DFT results

gallium arsenide (F$\bar{4}$3m, cubic), ordered alloy with Sb substituting for 1 of 8 As atoms, Ga$_{8}$As$_{7}$Sb (F$\bar{4}$3m), uncharged cell, pure shear stress on (111) along [11$\bar{2}$], other stresses zero by HSE06 on r²SCAN geometries (remark: not checked against measurements; a rough estimate, from a coarse k-mesh; earlier instabilities weren't tested) → ideal shear strength (estimated at r2SCAN's peak strain) 5.88 GPa
α-cristobalite SiO$_{2}$(101) with a trimethylsiloxy grafting density of 2.4 nm⁻² and 2.4 OH groups per nm², band of the antisymmetric Si-C stretch of CH3 bonded to Si (mixed with the rock of CH3 bonded to Si; one mode per cell) at the reacting site after the step O-H* + SiMe3(NMe2) → O-SiMe3* + HNMe2, cell covering 1.6 square nanometres by rev-vdW-DF2 (remark: not checked against measurements; one of several forms of this termination; the product may have lower forms) → infrared intensity (per cell, field normal to the surface) 0.0 km/mol
monoclinic HfO2 (P21/c), Os on Hf's site, charge +3, spin 1/2, about C1 symmetry, nucleus: Os with 7 O at 1.83 to 2.16 Å, part of the defect and with the most spin by HSE06 (remark: transition-metal guests' couplings missed their lab check; much of the isotropic part may be the PAW potential's error; the PAW potential made test molecules' isotropic parts too large; the orbital term is left out, and may be large; the isotropic part lacks core polarization; in a test radical the isotropic part was over 25% off the all-electron value) → isotropic ¹⁸⁹Os hyperfine coupling a -298 MHz
amorphous ternary oxide containing gallium and zinc in a mole ratio of 2 to 1, Ga atom (bonded to 4 O at 1.80 to 1.99 Å), defect-free quenched configuration #4 by HSE06 on r²SCAN geometries (remark: such values missed their lab check; a learned potential made the glass) → quadrupole coupling C_Q of ⁷¹Ga 28.7 MHz
the aqueous cleavage of the Si-O bond of SiF3-OZr(OH)3 (a cluster model of a silicate of Zr) by HF with H3O⁺, 3 further explicit waters, etchant at 1 mol/L, its parts already together, associative path by LC-ωPBE-D3(BJ)/SMD//B3LYP-D4 (remark: this method missed its lab check; includes the metal's uptake of water; the metal may hold too few waters; forms with a further bridge, which can be much lower, were left out) → Gibbs energy of the reactant complex relative to the separated reactants (25 °C) -61.6 kJ/mol, Gibbs energy of the first transition state relative to the separated reactants (Si-F forms and H transfer, 25 °C) -47.7 kJ/mol, Gibbs energy of the first intermediate relative to the separated reactants (adduct, 25 °C) -79.1 kJ/mol, Gibbs energy of the second transition state relative to the separated reactants (H transfer, 25 °C) -49.7 kJ/mol, Gibbs energy of the second intermediate relative to the separated reactants (adduct, 25 °C) -60.8 kJ/mol, Gibbs energy of the third transition state relative to the separated reactants (Si-O forms, 25 °C) -48.2 kJ/mol
hafnium nitride (Fm$\bar{3}$m, cubic), V_Hf–I complex, I with 6 N and 12 Hf neighbors by PBEsol on rescaled r²SCAN geometries (remark: not checked against measurements; the lowest interstitial has a host atom off its site, which may take a high barrier to reach; the small cell strains the interstitial, raising its energy) → binding energy of interstitial I to the vacancy (positive if they attract, without zero-point energy) 7.11 eV, binding energy of interstitial I to the vacancy (positive if they attract, with zero-point energy from r2SCAN) 7.13 eV
amorphous In-Ga-Zn oxide (In:Ga:Zn = 2:1:3), O atom (neighbours Zn at 1.89 Å (which has 5 O), Ga at 1.92 Å (4 O), Zn at 1.97 Å (4 O), In at 2.45 Å (6 O); 3.93 Å from the defect) at an O vacancy (charge +2; the missing O was bonded to 2 In, 1 Ga and 1 Zn; nearest metals In at 2.2 Å, Ga at 2.3 Å, In at 2.3 Å, Zn at 2.9 Å and Zn at 3.4 Å), 1 eV broadening, energy scale calibrated to ZnO's measured peak by LAK with a full core hole on r²SCAN geometries (remark: not checked against measurements; a learned potential made the glass; includes a lasting rearrangement of the glass) → peak cross-section of the O K-edge absorption (1st of 3 peaks) 0.67 Mb, peak cross-section of the O K-edge absorption (2nd of 3 peaks) 1.06 Mb, peak cross-section of the O K-edge absorption (3rd of 3 peaks) 0.45 Mb
elementary step SiH$_{4}$* → SiH$_{3}$* + H* on the Cl-precovered (8.8 per nm²) Si-terminated RhSi(011) surface of MnP type, axes b < a < c, 1.58 nm² of surface per periodic cell by optB88-vdW//rev-vdW-DF2 (remark: the same calculation in rev-vdW-DF2 missed its lab check on clean surfaces' barriers; any barrier to entering the layer is left out; the saddle is mainly another motion than the bond's breaking) → energy of the transition state relative to the gas-phase reactant 0.14 eV
beta-Ga$_{2}$O$_{3}$ (010) (clean surface), C atom (in C2H6Ga; bonded to 3 H and Ga; C-Ga 1.94 Å) of reacted GaMe3 (split into C2H6Ga (on O) and CH3 (on Ga)), areal coverage of 0.73 per square nanometer by HSE06 ΔSCF on r²SCAN+rVV10 geometries (remark: its lab check passed, but had no case like this; the surface is metastable, as it has a lower form; other products may be lower) → core-level C 1s binding energy (from the vacuum level of the adsorbate-free surface, calibrated to one measured line) 289.34 eV
amorphous In-Ga-Zn oxide (In:Ga:Zn = 1:4:1), In atom (bonded to 6 O; 2.72 Å from the defect) at interstitial H (charge -1; as a hydroxyl; nearest metals Ga at 2.4 Å, In at 2.7 Å, Ga at 3.0 Å, Ga at 3.3 Å and Ga at 3.4 Å) by HSE06 on r²SCAN geometries (remark: such values missed their lab check, which had only other elements; a learned potential made the glass; metals trap two of the electrons, and in HSE06 such forms are almost never as stable as charge +1; includes a lasting rearrangement of the glass) → quadrupole coupling C_Q of ¹¹⁵In 154 MHz
Si vacancy near the interface of a SiO$_{2}$ layer on 4H-SiC(11$\bar{2}$0), on the 4H-SiC side, 2.3 Å from interface 1, site with 4 C nearest neighbors by HSE06 (remark: one site in one model; the defect moves or rebonds away from this site; its rebonding leaves an atom further out short of a bond) → net spin moment (charge state +1) 1 μB, shortest distance across the vacancy, C-C (charge state +1) 1.53 Å, largest Hirshfeld spin of one atom, on C (charge state +1) 0.47 μB
unsaturated bond on a Ge atom bonded to three other Ge atoms, close to the interface of Al$_{2}$O$_{3}$ on Ge(001), 0.6 Å into the Ge from interface 2, the lower (001) face of Ge against Al2O3, total charge 0, reaction: Ge-H → bare Ge + H in a nearby bond by HSE06 + transition-state theory with a kT/h prefactor (remark: one path at one site in one model; not checked against measurements) → log10 of the zero-point-corrected forward rate per second (at 125 °C) -12.0, log10 of the zero-point-corrected forward rate per second (at 400 °C) -1.6, log10 of the zero-point-corrected reverse rate per second (at 125 °C) 4.1, log10 of the zero-point-corrected reverse rate per second (at 400 °C) 8.0
amorphous ternary oxide containing indium and gallium in a mole ratio of 1 to 2, O atom (bonded to 1 In and 3 Ga; 2.74 Å from the defect) at an O vacancy holding one H (charge +1; as H on metal; the missing O was bonded to 1 In and 2 Ga; nearest metals Ga at 1.9 Å, In at 2.3 Å, Ga at 2.5 Å, Ga at 2.8 Å and Ga at 3.5 Å) by HSE06 on r²SCAN geometries (remark: such values missed their lab check; a learned potential made the glass) → quadrupole coupling C_Q of ¹⁷O 1.89 MHz
O interstitial near the amorphous HfO$_{2}$/monolayer MoS$_{2}$ interface, at a depth of 3.7 Å in amorphous HfO$_{2}$ from interface 2, bonded to 1 Hf + 1 O for q = +1 and to 3 Hf for q = -2 by r²SCAN+rVV10 (remark: one site in one model; one charge is only metastable; the glass itself may hold the carrier; the defect moves or rebonds away from this site; its depth differs with its charge; the same calculation in HSE06 missed its lab check) → transition level above valence band of monolayer MoS2 (+1/0) -0.61 eV
adsorbate-free W(110), C atom (bonded to H and 2 C, and to W of the surface) of intact adsorbed ZrCp(NMe2)3, areal coverage of 0.88 per square nanometer by r²SCAN ΔSCF on r²SCAN+rVV10 geometries (remark: not checked against measurements; partly dissociated, with a bond stretched by over 18%) → core-level C 1s binding-energy shift (relative to C bonded to H, 2 C and Zr in gaseous ZrCp(NMe2)3, after adding the adsorbate-free surface's work function) -1.03 eV, initial-state part of the C 1s shift (relative to C bonded to H, 2 C and Zr in gaseous ZrCp(NMe2)3, after adding the adsorbate-free surface's work function) 1.62 eV, final-state (screening) part of the C 1s shift (relative to C bonded to H, 2 C and Zr in gaseous ZrCp(NMe2)3, after adding the adsorbate-free surface's work function) -2.65 eV
niobium nitride (Nb$_{4}$N$_{3}$) (I4/mmm, tetragonal), Zn dissolved, Δμ$_{i}$ ≤ 0 and vacancy E$_{f}$ ≥ 0 as the only bounds on the rich limits, no limits from other compounds by PBEsol on r²SCAN geometries (remark: the same calculation in r2SCAN missed its lab check) → equilibrium activation energy of diffusion by Nb vacancies, from its most stable site (Nb-rich) 5.48 eV, equilibrium activation energy of diffusion by Nb vacancies, from its most stable site (N-rich) 3.44 eV